CsSnBr3 (cesium tin bromide) [P-1] by r2SCAN+rVV10 -> density 4.36 g/cm³, energy above competing phases 6 meV/atom
FeZrF6 [P-1] by r2SCAN+U -> density 3.49 g/cm³, energy above competing phases 20 meV/atom
LaICl3 [P21/m] by DD-r2SCANH with spin-orbit coupling -> computed band gap 2.90 eV
SrIrGe2As [I4mm] by DFT-r2SCAN -> density 8.15 g/cm³, energy above competing phases 37 meV/atom, cohesive energy 4.57 eV/atom, states at Fermi level 0.27 per eV per atom